According to WC, triclinic B3C6P2N (P1) (remark: doubtful: it includes the strain energy of another functional's geometry) has a BC2N–BC2P mixing energy (Pmm2 endmembers as reference) of 104.0 meV/atom.